Computed values

Task: estimate the DD-r2SCAN result for an O$_\text{i}$-Ga$_\text{Si}$ pair in 4H-SiC (P6$_{3}$mc) (ground-state configuration in each charge state) (remark: not checked against measurements).
Answer: transition level above valence band (+1/0) 0.52 eV, pressure coefficient of the transition level's height above the valence band (+1/0) 3 meV/GPa and pressure coefficient of the transition level's depth below the conduction band (+1/0) 0 meV/GPa